Crystal & Space group & System & lab value & Method & Result \\
\hline
rhombohedral Ba₃W₂O₉ & R-3c & - & - & DFT (r2SCAN) & density 7.36 g/cm^3; decomposition energy (negative if stable) 0 meV atom⁻¹; cohesive energy 6.32 eV per atom \\
rhombohedral Mg₃SiTe & R-3m & - & - & r2SCAN+rVV10 & density 2.95 g/cm^3; decomposition energy (negative if stable) 37 meV atom⁻¹; cohesive energy 3.05 eV per atom \\
monoclinic KMo₂(PO₄)₃ & C2 & - & - & r2SCAN+U & density 3.42 g/cm^3; decomposition energy (negative if stable) -1 meV atom⁻¹ \\
warwickite MgScO(BO₃) & - & - & density 3.325 g/cm³ (warwickite, X-ray diffraction) & DFT (r2SCAN) & density 3.35 g/cm^3; decomposition energy (negative if stable) 34 meV atom⁻¹; cohesive energy 6.50 eV per atom \\
CuPt-ordered InGaAs2 & R3m & - & - & r2SCAN+rVV10 & density 5.49 g/cm^3; decomposition energy (negative if stable) 34 meV atom⁻¹; cohesive energy 3.32 eV per atom \\
monoclinic titanium monosilicide (TiSi) & P2₁ & - & TiSi (orthorhombic, Pnma): density 4.32 g/cm³ (theoretical density) & DFT (r2SCAN) & density 4.24 g/cm^3; cohesive energy 5.24 eV per atom; density of states at the Fermi energy 0.253 per eV per atom \\
rhombohedral perovskite lanthanum cobaltite & - & spin-paired calculation & LaCoO3 (R-3c): density 7280 kg/m³ (298 K, from lattice constants) & DFT (r2SCAN) & density 7.41 g/cm^3 \\
monoclinic Nb₂₄As₁₇S₁₀ & Cm & - & - & DFT (r2SCAN) & density 7.01 g/cm^3; decomposition energy (negative if stable) 33 meV atom⁻¹; cohesive energy 5.50 eV per atom; density of states at the Fermi energy 0.21 per eV per atom \\
monoclinic Zr₂WC₃ & C2/m & - & - & DFT (r2SCAN) & density 9.32 g/cm^3; cohesive energy 7.68 eV per atom; density of states at the Fermi energy 0.29 per eV per atom \\
orthorhombic BaBeO₂ & Fmmm & - & - & DFT (r2SCAN) & density 4.62 g/cm^3; decomposition energy (negative if stable) 124 meV atom⁻¹; cohesive energy 5.67 eV per atom \\
monoclinic NaCuNb₂S₄ & P2₁/m & - & - & DFT (r2SCAN) & density 4.64 g/cm^3; cohesive energy 4.88 eV per atom \\
LaMg2Zn4 & I4/mmm & - & - & DFT (r2SCAN) & density 5.51 g/cm^3; decomposition energy (negative if stable) 35 meV atom⁻¹; cohesive energy 2.14 eV per atom; density of states at the Fermi energy 0.37 per eV per atom \\